DFT results

With DFT-r2SCAN, we obtain for Y₃HfO (Pm3̄m) a mass per unit volume of 6.812 g/cm3, a mean nearest-neighbour distance of 2.613 Å, a lattice parameter a of 4.826 Å and a mean distance between the hafnium site and the 12 closest atoms of 3.413 Å. With DFT-PBEsol, we obtain for CoAg₇ (Fm3̄m) (remark: not the ground state) a mass per unit volume of 10.55 g/cm3, a mean nearest-neighbour distance of 2.829 Å, a lattice parameter a of 8.002 Å and a mean distance between the silver site and the 12 closest atoms of 2.829 Å. Calculations on InBAsSb (P4/mmm) with DFT-r2SCAN yield a mass per unit volume of 6.471 g/cm3, a mean nearest-neighbour distance of 2.663 Å, a lattice parameter a of 3.766 Å, a length of lattice vector c of 5.830 Å and a mean distance between the boron site and the 6 closest atoms of 2.747 Å. With r2SCAN+rVV10, we obtain for Ga₂B₂N₃As (R3m) a mass per unit volume of 5.391 g/cm3, a mean nearest-neighbour distance of 1.754 Å, a lattice parameter a of 2.774 Å, a length of lattice vector c of 38.56 Å and an avg. 1NN shell distance (As site) of 2.442 Å. With DFT-PBEsol, we obtain for AlCu₆ (C2/m) a mass per unit volume of 8.248 g/cm3, a mean nearest-neighbour distance of 2.513 Å, a lattice parameter a of 8.465 Å, a lattice constant b of 2.626 Å, a length of lattice vector c of 7.411 Å and a β angle of the conventional unit cell of 93.83 °. With DFT-PBEsol, we obtain for BaEr₂CuO₅ (Er211) (Immm) a mass per unit volume of 8.565 g/cm3, a mean nearest-neighbour distance of 2.206 Å, a lattice parameter a of 3.638 Å, a lattice constant b of 5.710 Å, a length of lattice vector c of 11.49 Å and a mean distance between the copper site and the 2 closest atoms of 1.819 Å. Calculations on V₈CrMn (C2/m) with DFT-r2SCAN yield a mass per unit volume of 6.737 g/cm3, a mean nearest-neighbour distance of 2.469 Å, a lattice parameter a of 11.86 Å, a lattice constant b of 4.053 Å, a length of lattice vector c of 5.333 Å and a β angle of the conventional unit cell of 98.45 °. Calculations on D019 Co3Mo (P63/mmc) with DFT-PBEsol yield a mass per unit volume of 10.24 g/cm3, a mean nearest-neighbour distance of 2.460 Å, a lattice parameter a of 5.036 Å, a length of lattice vector c of 4.028 Å and a mean distance between the molybdenum site and the 12 closest atoms of 2.514 Å. As measured, it has a = 5.13, c = 4.119 Å (κ, MgCd3 type). Calculations on HfTa₂WC₃ (R3m) with DFT-r2SCAN yield a mass per unit volume of 14.54 g/cm3, a mean nearest-neighbour distance of 2.194 Å, a lattice parameter a of 3.130 Å, a length of lattice vector c of 30.71 Å and a mean distance between the tungsten site and the 3 closest atoms of 2.139 Å. With DFT-r2SCAN, we obtain for CaCuP (Amm2) a mass per unit volume of 4.021 g/cm3, a mean nearest-neighbour distance of 2.547 Å, a lattice parameter a of 4.088 Å, a lattice constant b of 3.960 Å, a length of lattice vector c of 6.868 Å and a mean distance between the copper site and the 3 closest atoms of 2.288 Å. Calculations on Mg4Sn3GeSb8 (P1) with DFT-r2SCAN yield a mass per unit volume of 4.582 g/cm3, a mean nearest-neighbour distance of 2.764 Å, a lattice parameter a of 7.507 Å, a lattice constant b of 7.876 Å, a length of lattice vector c of 9.193 Å and a mean distance between the antimony site and the 4 closest atoms of 2.807 Å. Calculations on CsRbCdFeH₆ (P3m1) with DFT-HSE06 yield a mass per unit volume of 3.933 g/cm3, a mean nearest-neighbour distance of 1.944 Å, a lattice parameter a of 6.198 Å, a length of lattice vector c of 4.984 Å and a mean distance between the cadmium site and the 6 closest atoms of 2.129 Å. With DFT-HSE06, we obtain for MgMn₃SeTe₃ (Amm2) (remark: not the ground state) a mass per unit volume of 4.307 g/cm3, a mean nearest-neighbour distance of 2.690 Å, a lattice parameter a of 4.463 Å, a lattice constant b of 8.925 Å, a length of lattice vector c of 12.60 Å and a mean distance between the manganese site and the 4 closest atoms of 2.724 Å. Calculations on MgCo₂AsP (Cm) with DFT-r2SCAN yield a mass per unit volume of 5.973 g/cm3, a mean nearest-neighbour distance of 2.325 Å, a lattice parameter a of 9.168 Å, a lattice constant b of 5.212 Å, a length of lattice vector c of 9.793 Å and a β angle of the conventional unit cell of 117.8 °. Calculations on Cu2HgSnSeTe3 (Cm) with DFT-r2SCAN yield a mass per unit volume of 6.538 g/cm3, a mean nearest-neighbour distance of 2.549 Å, a lattice parameter a of 8.710 Å, a lattice constant b of 8.725 Å, a length of lattice vector c of 7.447 Å and a β angle of the conventional unit cell of 125.4 °. With DFT-r2SCAN, we obtain for Lu3IrO6 (R-3) a mass per unit volume of 10.18 g/cm3, a mean nearest-neighbour distance of 2.125 Å, a lattice parameter a of 9.297 Å, a length of lattice vector c of 10.63 Å and a mean distance between the lutetium site and the 6 closest atoms of 2.231 Å. With r2SCAN+D3(BJ), we obtain for Bi₄Sb₂S₉ (Cm) a mass per unit volume of 5.940 g/cm3, a mean nearest-neighbour distance of 2.719 Å, a lattice parameter a of 18.79 Å, a lattice constant b of 3.970 Å, a length of lattice vector c of 13.09 Å and a β angle of the conventional unit cell of 128.4 °. Calculations on KInC₂O₆ (R3̄) with DFT-r2SCAN yield a mass per unit volume of 3.443 g/cm3, a mean nearest-neighbour distance of 1.519 Å, a lattice parameter a of 4.977 Å, a length of lattice vector c of 18.47 Å and a mean distance between the indium site and the 6 closest atoms of 2.158 Å. With DFT-r2SCAN, we obtain for Pb₄Sb₂S (I4/mmm) a mass per unit volume of 7.685 g/cm3, a mean nearest-neighbour distance of 2.899 Å, a lattice parameter a of 5.365 Å, a length of lattice vector c of 16.58 Å and a mean distance between the lead site and the 2 closest atoms of 2.872 Å. With DFT-r2SCAN, we obtain for Na3NbO8 (I-42m) a mass per unit volume of 3.286 g/cm3, a mean nearest-neighbour distance of 1.749 Å, a lattice parameter a of 6.165 Å and an avg. 1NN shell distance (Na site) of 2.684 Å. Calculations on HgCd₃Se₂Te₂ (P3m1) with DFT-r2SCAN yield a mass per unit volume of 6.149 g/cm3, a mean nearest-neighbour distance of 2.723 Å, a lattice parameter a of 4.498 Å, a length of lattice vector c of 14.66 Å and a mean distance between the mercury site and the 4 closest atoms of 2.813 Å. Calculations on Sn₂TaTe₆ (C2/m) with r2SCAN+rVV10 yield a mass per unit volume of 6.963 g/cm3, a mean nearest-neighbour distance of 2.848 Å, a lattice parameter a of 14.99 Å, a lattice constant b of 3.929 Å, a length of lattice vector c of 9.796 Å and a β angle of the conventional unit cell of 101.8 °. Calculations on TaHg5 (P4/mmm) with DFT-PBEsol yield a mass per unit volume of 15.47 g/cm3, a mean nearest-neighbour distance of 2.976 Å, a lattice parameter a of 2.978 Å, a length of lattice vector c of 14.33 Å and a mean distance between the mercury site and the 12 closest atoms of 3.146 Å. Calculations on MoRu3 (Pmm2) with DFT-r2SCAN yield a mass per unit volume of 11.80 g/cm3, a mean nearest-neighbour distance of 2.676 Å, a lattice parameter a of 2.750 Å, a lattice constant b of 4.332 Å, a length of lattice vector c of 4.717 Å and a mean distance between the molybdenum site and the 12 closest atoms of 2.711 Å. Calculations on MgY₂SiN₄ (I4̄2m) with DFT-r2SCAN yield a mass per unit volume of 4.146 g/cm3, a mean nearest-neighbour distance of 1.954 Å, a lattice parameter a of 4.996 Å, a length of lattice vector c of 9.184 Å and a mean distance between the yttrium site and the 4 closest atoms of 2.233 Å. Calculations on Sc₂Pd₂Sn (P4/mbm) with DFT-PBEsol yield a mass per unit volume of 7.567 g/cm3, a mean nearest-neighbour distance of 2.744 Å, a lattice parameter a of 7.460 Å, a length of lattice vector c of 3.324 Å and a mean distance between the scandium site and the 6 closest atoms of 2.763 Å. With DFT-r2SCAN, we obtain for Ba3Fe2GeO9 (P-3m1) a mass per unit volume of 6.721 g/cm3, a mean nearest-neighbour distance of 2.121 Å, a lattice parameter a of 5.569 Å, a length of lattice vector c of 6.810 Å and a mean distance between the germanium site and the 6 closest atoms of 1.944 Å. With HSE06+D3, we obtain for BiSbTe₃ (R3m) a mass per unit volume of 7.120 g/cm3, a mean nearest-neighbour distance of 3.043 Å, a lattice parameter a of 4.320 Å, a length of lattice vector c of 30.89 Å and a mean distance between the antimony site and the 6 closest atoms of 3.074 Å. Calculations on TlYbF3 (Pm-3m) with DFT-r2SCAN yield a mass per unit volume of 8.745 g/cm3, a mean nearest-neighbour distance of 2.357 Å, a lattice parameter a of 4.353 Å and a mean distance between the thallium site and the 12 closest atoms of 3.078 Å. With DFT-r2SCAN, we obtain for Zr3Mn2Cu (Cmmm) a mass per unit volume of 7.531 g/cm3, a mean nearest-neighbour distance of 2.723 Å, a lattice parameter a of 4.571 Å, a lattice constant b of 13.35 Å, a length of lattice vector c of 3.231 Å and a mean distance between the manganese site and the 8 closest atoms of 2.759 Å. Calculations on YGaB₂O₆ (R3̄) with DFT-HSE06 yield a mass per unit volume of 4.528 g/cm3, a mean nearest-neighbour distance of 1.528 Å, a lattice parameter a of 4.754 Å, a length of lattice vector c of 15.53 Å and a mean distance between the gallium site and the 6 closest atoms of 1.991 Å. With DFT-PBEsol, we obtain for Ni₃Pd (I4/mmm) a mass per unit volume of 10.17 g/cm3, a mean nearest-neighbour distance of 2.535 Å, a lattice parameter a of 3.589 Å, a length of lattice vector c of 14.33 Å and a mean distance between the palladium site and the 12 closest atoms of 2.536 Å.